Calculated properties

According to r²SCAN+U, Co2Li6O7 [#2] has an EFG tensor eigenvalue Vzz for Co of -13.6 ×10²¹ V/m², a Co-site field-gradient asymmetry parameter of 0.14, an unsigned quadrupole coupling constant (QCC) of Co of 138 MHz and a highest-frequency Co NQR line of 29.5 MHz.
According to DFT-r2SCAN, Re2Ra3O9 [#166] has an EFG tensor eigenvalue Vzz for Re of 1.39 ×10²¹ V/m², a Re-site field-gradient asymmetry parameter of 0.00, an unsigned quadrupole coupling constant (QCC) of Re of 65.3 MHz and a highest-frequency Re NQR line of 19.6 MHz.
At the r²SCAN+rVV10 level, PaRbOSe2 [#11] shows an EFG tensor eigenvalue Vzz for O of -2.34 ×10²¹ V/m², an O-site field-gradient asymmetry parameter of 0.04, an unsigned quadrupole coupling constant (QCC) of O of 1.45 MHz and a highest-frequency O NQR line of 0.434 MHz.
At the DFT-r2SCAN level, BiNi9Mn2 [#123] shows an EFG tensor eigenvalue Vzz for Mn of 0.04 ×10²¹ V/m², an EFG tensor eigenvalue Vzz for Bi of 15.2 ×10²¹ V/m², a Bi-site field-gradient asymmetry parameter of 0.00, an unsigned quadrupole coupling constant (QCC) of Bi of 155 MHz and a highest-frequency Bi NQR line of 25.8 MHz.
According to DFT-r2SCAN, Ga3Rh2Ba [#63] has an EFG tensor eigenvalue Vzz for Ba of -12.4 ×10²¹ V/m², a Ba-site field-gradient asymmetry parameter of 0.81, an unsigned quadrupole coupling constant (QCC) of Ba of 70.9 MHz, a highest-frequency Ba NQR line of 39.2 MHz, an EFG tensor eigenvalue Vzz for Rh of -7.41 ×10²¹ V/m² and a Rh-site field-gradient asymmetry parameter of 0.35.
At the r²SCAN+rVV10 level, VNiSe4 [#8] shows an EFG tensor eigenvalue Vzz for Ni of -1.57 ×10²¹ V/m², a Ni-site field-gradient asymmetry parameter of 0.55, an unsigned quadrupole coupling constant (QCC) of Ni of 6.17 MHz, a highest-frequency Ni NQR line of 3.24 MHz, an EFG tensor eigenvalue Vzz for V of 3.30 ×10²¹ V/m² and a V-site field-gradient asymmetry parameter of 0.48.
At the r²SCAN+rVV10 level, SnMgGeBr6 [#102] shows an EFG tensor eigenvalue Vzz for Mg of -0.138 ×10²¹ V/m², a Mg-site field-gradient asymmetry parameter of 0.94, an unsigned quadrupole coupling constant (QCC) of Mg of 0.662 MHz, a highest-frequency Mg NQR line of 0.177 MHz, an EFG tensor eigenvalue Vzz for Sn of -2.55 ×10²¹ V/m² and a Sn-site field-gradient asymmetry parameter of 0.97.
According to DFT-r2SCAN, PaIO6 [#148] has an EFG tensor eigenvalue Vzz for Pa of -8.14 ×10²¹ V/m², a Pa-site field-gradient asymmetry parameter of 0.00, an EFG tensor eigenvalue Vzz for I of -0.48 ×10²¹ V/m², an I-site field-gradient asymmetry parameter of 0.00, an unsigned quadrupole coupling constant (QCC) of I of 7.98 MHz and a highest-frequency I NQR line of 2.40 MHz.
According to r²SCAN+U, CrSrCsF6 [#74] has an EFG tensor eigenvalue Vzz for Cs of 6.07 ×10²¹ V/m², a Cs-site field-gradient asymmetry parameter of 0.49, an unsigned quadrupole coupling constant (QCC) of Cs of 0.504 MHz, a highest-frequency Cs NQR line of 0.105 MHz, an EFG tensor eigenvalue Vzz for Sr of 8.80 ×10²¹ V/m² and a Sr-site field-gradient asymmetry parameter of 0.80.
According to r²SCAN+U, PuGaTl2Br6 [#14] has an EFG tensor eigenvalue Vzz for Tl of 4.25 ×10²¹ V/m², a Tl-site field-gradient asymmetry parameter of 0.82, an EFG tensor eigenvalue Vzz for Ga of 0.76 ×10²¹ V/m², a Ga-site field-gradient asymmetry parameter of 0.20, an unsigned quadrupole coupling constant (QCC) of Ga of 3.14 MHz and a highest-frequency Ga NQR line of 1.58 MHz.
At the r²SCAN+U level, Li2Mn(CO3)(PO4) [P21/m] shows an EFG tensor eigenvalue Vzz for Li of -0.132 ×10²¹ V/m², a Li-site field-gradient asymmetry parameter of 0.71, an unsigned quadrupole coupling constant (QCC) of Li of 0.128 MHz, a highest-frequency Li NQR line of 0.069 MHz, an EFG tensor eigenvalue Vzz for Mn of 2.67 ×10²¹ V/m² and a Mn-site field-gradient asymmetry parameter of 0.08.
According to DFT-r2SCAN, Ga2Pt8Ta [#12] has an EFG tensor eigenvalue Vzz for Ta of -7.15 ×10²¹ V/m², a Ta-site field-gradient asymmetry parameter of 0.87, an unsigned quadrupole coupling constant (QCC) of Ta of 548 MHz, a highest-frequency Ta NQR line of 108 MHz, an EFG tensor eigenvalue Vzz for Ga of 5.00 ×10²¹ V/m² and a Ga-site field-gradient asymmetry parameter of 0.61.
According to DFT-r2SCAN, AlPd4Ti [#12] has an EFG tensor eigenvalue Vzz for Ti of 1.10 ×10²¹ V/m², a Ti-site field-gradient asymmetry parameter of 0.27, an unsigned quadrupole coupling constant (QCC) of Ti of 6.60 MHz, a highest-frequency Ti NQR line of 1.40 MHz, an EFG tensor eigenvalue Vzz for Al of -1.07 ×10²¹ V/m² and an Al-site field-gradient asymmetry parameter of 0.36.
At the DFT-r2SCAN level, MnFe2CuN [P4/mmm] shows an EFG tensor eigenvalue Vzz for Mn of -5.01 ×10²¹ V/m², a Mn-site field-gradient asymmetry parameter of 0.00, an unsigned quadrupole coupling constant (QCC) of Mn of 40.0 MHz, a highest-frequency Mn NQR line of 12.0 MHz, an EFG tensor eigenvalue Vzz for Fe of -5.01 ×10²¹ V/m² and a Fe-site field-gradient asymmetry parameter of 0.25.
According to DFT-r2SCAN, LaPd3Zn2 [P6/mmm] has an EFG tensor eigenvalue Vzz for La of 8.09 ×10²¹ V/m², a La-site field-gradient asymmetry parameter of 0.00, an unsigned quadrupole coupling constant (QCC) of La of 40.3 MHz, a highest-frequency La NQR line of 8.63 MHz, an EFG tensor eigenvalue Vzz for Pd of -9.47 ×10²¹ V/m² and a Pd-site field-gradient asymmetry parameter of 0.24.
At the r²SCAN+rVV10 level, PNF2 [#36] shows an EFG tensor eigenvalue Vzz for P of -8.00 ×10²¹ V/m², a P-site field-gradient asymmetry parameter of 0.53, an EFG tensor eigenvalue Vzz for N of 6.40 ×10²¹ V/m², a N-site field-gradient asymmetry parameter of 0.14, an unsigned quadrupole coupling constant (QCC) of N of 3.16 MHz and a highest-frequency N NQR line of 2.48 MHz.
According to DFT-r2SCAN, Ta2Fe3Se8 [#55] has an EFG tensor eigenvalue Vzz for Ta of -12.3 ×10²¹ V/m², a Ta-site field-gradient asymmetry parameter of 0.52, an unsigned quadrupole coupling constant (QCC) of Ta of 944 MHz and a highest-frequency Ta NQR line of 196 MHz.
At the r²SCAN+rVV10 level, K2Tl2CdCl6 [C2/m] shows an EFG tensor eigenvalue Vzz for Cd of 1.48 ×10²¹ V/m² and a Cd-site field-gradient asymmetry parameter of 0.36.
According to DFT-r2SCAN, TlPd5As [#123] has an EFG tensor eigenvalue Vzz for Tl of -0.58 ×10²¹ V/m², a Tl-site field-gradient asymmetry parameter of 0.00, an EFG tensor eigenvalue Vzz for As of -0.08 ×10²¹ V/m², an As-site field-gradient asymmetry parameter of 0.00, an unsigned quadrupole coupling constant (QCC) of As of 0.636 MHz and a highest-frequency As NQR line of 0.318 MHz.
At the r²SCAN+rVV10 level, CuYbK2Cl6 [#225] shows an EFG tensor eigenvalue Vzz for K of -0.04 ×10²¹ V/m², a K-site field-gradient asymmetry parameter of 0.00, an unsigned quadrupole coupling constant (QCC) of K of 0.061 MHz, a highest-frequency K NQR line of 0.031 MHz, an EFG tensor eigenvalue Vzz for Cu of -0.40 ×10²¹ V/m² and a Cu-site field-gradient asymmetry parameter of 0.00.
At the r²SCAN+rVV10 level, PdSrBa [#12] shows an EFG tensor eigenvalue Vzz for Ba of -1.51 ×10²¹ V/m², a Ba-site field-gradient asymmetry parameter of 0.09, an unsigned quadrupole coupling constant (QCC) of Ba of 8.62 MHz, a highest-frequency Ba NQR line of 4.32 MHz, an EFG tensor eigenvalue Vzz for Sr of 0.28 ×10²¹ V/m² and a Sr-site field-gradient asymmetry parameter of 0.36.
At the DFT-r2SCAN level, LaMgB5O10 (lanthanum magnesium pentaborate) [#14] shows an EFG tensor eigenvalue Vzz for La of -14.7 ×10²¹ V/m², a La-site field-gradient asymmetry parameter of 0.44, an unsigned quadrupole coupling constant (QCC) of La of 73.2 MHz, a highest-frequency La NQR line of 15.4 MHz, an EFG tensor eigenvalue Vzz for Mg of 1.93 ×10²¹ V/m² and a Mg-site field-gradient asymmetry parameter of 0.41.
At the r²SCAN+rVV10 level, Nb4PtCo2Se12 [#12] shows an EFG tensor eigenvalue Vzz for Co of -4.62 ×10²¹ V/m², a Co-site field-gradient asymmetry parameter of 0.45, an unsigned quadrupole coupling constant (QCC) of Co of 46.9 MHz and a highest-frequency Co NQR line of 9.84 MHz.
According to DFT-r2SCAN, SrAg2Ge2 [I4/mmm] has an EFG tensor eigenvalue Vzz for Sr of 1.62 ×10²¹ V/m², a Sr-site field-gradient asymmetry parameter of 0.00, an unsigned quadrupole coupling constant (QCC) of Sr of 11.9 MHz, a highest-frequency Sr NQR line of 1.99 MHz, an EFG tensor eigenvalue Vzz for Ag of -0.68 ×10²¹ V/m² and an Ag-site field-gradient asymmetry parameter of 0.00.